rhombohedral ZnAl2SnO6 [R3] was studied in HLE17 (remark: doubtful), where its hole mass (harmonic mean over directions) equals 3.033 m_e.
HfZr3SSe7 [P3m1] was studied in r2SCAN+D3(BJ) (remark: doubtful: two programs disagree under rVV10), where its hole mass (harmonic mean over directions) equals 0.294 m_e.
Within LAK, ScInAl2N4 [C2/m] (remark: doubtful) is found to have a hole mass (harmonic mean over directions) of 0.600 m_e.
monoclinic Na2MoO2Te2 [C2/c] was studied in HISS (remark: doubtful), where its hole mass (harmonic mean over directions) equals 1.083 m_e.
Within DFT-PBEsol, tetragonal ordered Ga0.2Al0.8As [I-4m2] is found to have a hole mass (harmonic mean over directions) of 0.203 m_e, a shear modulus (Hill average) of 40.21 GPa, a Young's modulus (Hill average) of 101.6 GPa, a Poisson's ratio (Hill average) of 0.264 and a Vickers hardness (empirical estimate) of 6.072 GPa.
orthorhombic CaZr2TeO8 [Cmmm] was studied in r2SCAN+rVV10, where its hole mass (harmonic mean over directions) equals 2.240 m_e.
K3Ag3Bi2 [R-3m] was studied in r2SCAN+D3(BJ) (remark: doubtful), where its hole mass (harmonic mean over directions) equals 0.531 m_e.
tetragonal RbBaSb [P4/nmm] was studied in MGGAC (remark: doubtful), where its hole mass (harmonic mean over directions) equals 1.369 m_e.